Calculated properties

r²SCAN gives a Sc(Ta) center in Ta6GaSb in Pm-3 (substituted fraction x = 1/24) a near-Fermi-level density of states (DOS, window half-width ≈ 0.4 eV) of 0.900 states/eV per atom.

optB88-vdW predicts that a Ni(Fe) center (site 4 of 4) in Fe13Co2Pt in P4/mmm (x_Ni = 7.69%) has a near-Fermi-level density of states (DOS, window half-width ≈ 0.4 eV) of 0.874 states/eV per atom, a spin polarization near E_F of -36.99 %, a total spin magnetic moment of the cell of 35.65 Bohr magnetons and a highest spin moment of any atom of 2.650 Bohr magnetons.